Compound & Space group & System & Method & ε$_⊥$ (normal to the (0001) plane) [%] \\
\hline
MgZn$_3$O$_4$ & P3m1 & biaxial ε$_∥$ = +3%, (0001) plane & PBE & -3.155 \\
Ga$_8$Se$_5$S$_3$ & P3m1 & biaxial ε$_∥$ = -0.5%, (0001) plane & r²SCAN+D3(BJ) & 0.260 \\
AlBN$_2$ & P3m1 & biaxial ε$_∥$ = -1.5%, (0001) plane & r2SCAN & 0.378 \\
Zr$_2$MoN$_3$ & P$\bar{3}$m1 & biaxial ε$_∥$ = -1%, (0001) plane & PBEsol & 1.189 \\
CdI2-type magnesium dibromide & - & biaxial ε$_∥$ = -1%, (0001) plane & PBE+D3(BJ) & 0.586 \\
Sc2CO & R-3m & -0.8% biaxial strain in the (0001) plane & r2SCAN & 0.360 \\
In2Ga6Se5S3 & P3m1 & -2.25% biaxial strain in the (0001) plane & r²SCAN+D3(BJ) & 1.197 \\
TaMoS2Se2 & P3m1 & -1.5% biaxial strain in the (0001) plane & PBE+D3(BJ) & 0.522 \\
MnZnO$_3$ & R32 & biaxial ε$_∥$ = +3%, (0001) plane & PBEsol & -2.790 \\
8H-SiC & P63mc & +1% biaxial strain in the (0001) plane & PBEsol & -0.207 \\
hexagonal GeSb4Te7 & P-3m1 & -2.4% biaxial strain in the (0001) plane & rVV10 & 2.641 \\
Hf$_2$ZrSe$_3$Te$_3$ & P3m1 & biaxial ε$_∥$ = -1%, (0001) plane & PBE+D3(BJ) & 0.406 \\